reaction of GeClF₃ with HF to form GeF₄ and HCl in the gas phase by transition-state theory with Eckart tunneling on ωB97M-V//ωB97X-D3(BJ) (remark: this method missed its lab check on rates) => log10 of the high-pressure-limit rate constant (cm³ molecule⁻¹ s⁻¹) at 100 °C -26.0, log10 of the high-pressure-limit rate constant (cm³ molecule⁻¹ s⁻¹) at 200 °C -23.3, log10 of the high-pressure-limit rate constant (cm³ molecule⁻¹ s⁻¹) at 300 °C -21.5, log10 of the high-pressure-limit rate constant (cm³ molecule⁻¹ s⁻¹) at 400 °C -20.2
reaction of Si(OCH₃)₄ with HBr to form SiBr(OCH₃)₃ and CH₃OH in the gas phase by transition-state theory with Eckart tunneling on PW6B95-D3(BJ)//ωB97X-D3(BJ) (remark: the same calculation in ωB97M-V missed its lab check on rates) => log10 of the high-pressure-limit rate constant (cm³ molecule⁻¹ s⁻¹) at 100 °C -23.7, log10 of the high-pressure-limit rate constant (cm³ molecule⁻¹ s⁻¹) at 200 °C -21.6, log10 of the high-pressure-limit rate constant (cm³ molecule⁻¹ s⁻¹) at 300 °C -20.1, log10 of the high-pressure-limit rate constant (cm³ molecule⁻¹ s⁻¹) at 400 °C -19.1
homogeneous gas-phase step Sn(N(CH₃)₂)4 + CH₃ ⟶ CH₄ + Sn(CH₃NCH₂)(N(CH₃)₂)3 by transition-state theory with Eckart tunneling on r²SCAN-D4//ωB97X-D3(BJ) => log10 of the high-pressure-limit rate constant (cm³ molecule⁻¹ s⁻¹) at 100 °C -14.3, log10 of the high-pressure-limit rate constant (cm³ molecule⁻¹ s⁻¹) at 200 °C -14.0, log10 of the high-pressure-limit rate constant (cm³ molecule⁻¹ s⁻¹) at 300 °C -13.7, log10 of the high-pressure-limit rate constant (cm³ molecule⁻¹ s⁻¹) at 400 °C -13.5
gas-phase abstraction Pt(MeCp)(CH3)3 + CF3 → Pt(MeCp)(CH2)(CH3)2 + CHF3 by transition-state theory with Eckart tunneling on r²SCAN-D4//ωB97X-D3(BJ) (remark: not checked against measurements) => log10 of the high-pressure-limit rate constant (cm³ molecule⁻¹ s⁻¹) at 100 °C -15.5, log10 of the high-pressure-limit rate constant (cm³ molecule⁻¹ s⁻¹) at 200 °C -15.3, log10 of the high-pressure-limit rate constant (cm³ molecule⁻¹ s⁻¹) at 300 °C -15.2, log10 of the high-pressure-limit rate constant (cm³ molecule⁻¹ s⁻¹) at 400 °C -15.1
reaction of B(CH₃)(NH₂)₂ with NH₃ to form B(NH₂)₃ and CH₄ in the gas phase by transition-state theory with Eckart tunneling on r²SCAN-D4//ωB97X-D3(BJ) (remark: the same calculation in ωB97M-V missed its lab check on rates) => log10 of the high-pressure-limit rate constant (cm³ molecule⁻¹ s⁻¹) at 100 °C -39.1, log10 of the high-pressure-limit rate constant (cm³ molecule⁻¹ s⁻¹) at 200 °C -33.8, log10 of the high-pressure-limit rate constant (cm³ molecule⁻¹ s⁻¹) at 300 °C -30.2, log10 of the high-pressure-limit rate constant (cm³ molecule⁻¹ s⁻¹) at 400 °C -27.5
gas-phase ligand exchange Sc(MeCp)3 + Al(CH3)3 → Sc(MeCp)2(CH3) + Al(MeCp)(CH3)2 by transition-state theory with Eckart tunneling on r²SCAN-D4//ωB97X-D3(BJ) (remark: not checked against measurements; overstated, as the saddle lies below the reactants) => log10 of the high-pressure-limit rate constant (cm³ molecule⁻¹ s⁻¹) at 100 °C -16.6, log10 of the high-pressure-limit rate constant (cm³ molecule⁻¹ s⁻¹) at 200 °C -16.4, log10 of the high-pressure-limit rate constant (cm³ molecule⁻¹ s⁻¹) at 300 °C -16.2, log10 of the high-pressure-limit rate constant (cm³ molecule⁻¹ s⁻¹) at 400 °C -16.0
the gas-phase ligand exchange TaBr5 + SiH(CH3)3 → TaHBr4 + SiBr(CH3)3 by transition-state theory with Eckart tunneling on PBE0-D3(BJ)//ωB97X-D3(BJ) (remark: not checked against measurements) => log10 of the high-pressure-limit rate constant (cm³ molecule⁻¹ s⁻¹) at 100 °C -20.4, log10 of the high-pressure-limit rate constant (cm³ molecule⁻¹ s⁻¹) at 200 °C -19.3, log10 of the high-pressure-limit rate constant (cm³ molecule⁻¹ s⁻¹) at 300 °C -18.5, log10 of the high-pressure-limit rate constant (cm³ molecule⁻¹ s⁻¹) at 400 °C -18.0
gas-phase abstraction Ir(acac)3 + CH3 → Ir(CH3C(O)CHC(CH2)O)(acac)2 + CH4, acac: acetylacetonate by transition-state theory with Eckart tunneling on ωB97M-V//ωB97X-D3(BJ) (remark: not checked against measurements) => log10 of the high-pressure-limit rate constant (cm³ molecule⁻¹ s⁻¹) at 100 °C -17.8, log10 of the high-pressure-limit rate constant (cm³ molecule⁻¹ s⁻¹) at 200 °C -16.9, log10 of the high-pressure-limit rate constant (cm³ molecule⁻¹ s⁻¹) at 300 °C -16.2, log10 of the high-pressure-limit rate constant (cm³ molecule⁻¹ s⁻¹) at 400 °C -15.7
homogeneous gas-phase silylation step SiH₂I₂ + SiH₂Cl₂ → SiH₂ISiHCl₂ + HI by transition-state theory with Eckart tunneling on PW6B95-D3(BJ)//ωB97X-D3(BJ) (remark: not checked against measurements) => log10 of the high-pressure-limit rate constant (cm³ molecule⁻¹ s⁻¹) at 100 °C -42.2, log10 of the high-pressure-limit rate constant (cm³ molecule⁻¹ s⁻¹) at 200 °C -36.3, log10 of the high-pressure-limit rate constant (cm³ molecule⁻¹ s⁻¹) at 300 °C -32.5, log10 of the high-pressure-limit rate constant (cm³ molecule⁻¹ s⁻¹) at 400 °C -29.7
gas-phase abstraction pathway from RhH(CO)₄ + F to Rh(CO)₄ + HF by transition-state theory with Eckart tunneling on ωB97M-V//ωB97X-D3(BJ) (remark: not checked against measurements; in ωB97M-V at 300 °C it's limited by collisions, so only an upper bound; overstated, as the saddle lies below the reactants) => log10 of the high-pressure-limit rate constant (cm³ molecule⁻¹ s⁻¹) at 100 °C -9.3, log10 of the high-pressure-limit rate constant (cm³ molecule⁻¹ s⁻¹) at 200 °C -9.2, log10 of the high-pressure-limit rate constant (cm³ molecule⁻¹ s⁻¹) at 300 °C -9.2, log10 of the high-pressure-limit rate constant (cm³ molecule⁻¹ s⁻¹) at 400 °C -9.1
protolysis reaction MoBr₄(g) + (CH₃)₃CNH₂(g) → Mo((CH₃)₃CNH)Br₃(g) + HBr(g) by transition-state theory with Eckart tunneling on ωB97M-V//ωB97X-D3(BJ) (remark: this method missed its lab check on rates) => log10 of the high-pressure-limit rate constant (cm³ molecule⁻¹ s⁻¹) at 100 °C -20.3, log10 of the high-pressure-limit rate constant (cm³ molecule⁻¹ s⁻¹) at 200 °C -19.2, log10 of the high-pressure-limit rate constant (cm³ molecule⁻¹ s⁻¹) at 300 °C -18.4, log10 of the high-pressure-limit rate constant (cm³ molecule⁻¹ s⁻¹) at 400 °C -17.8
gas-phase formation of Al(CH₃)₂I and SiH₂ClI from Al(CH₃)₂Cl and SiH₂I₂ via ligand exchange by transition-state theory with Eckart tunneling on ωB97M-V//ωB97X-D3(BJ) (remark: not checked against measurements) => log10 of the high-pressure-limit rate constant (cm³ molecule⁻¹ s⁻¹) at 100 °C -22.0, log10 of the high-pressure-limit rate constant (cm³ molecule⁻¹ s⁻¹) at 200 °C -20.6, log10 of the high-pressure-limit rate constant (cm³ molecule⁻¹ s⁻¹) at 300 °C -19.6, log10 of the high-pressure-limit rate constant (cm³ molecule⁻¹ s⁻¹) at 400 °C -18.9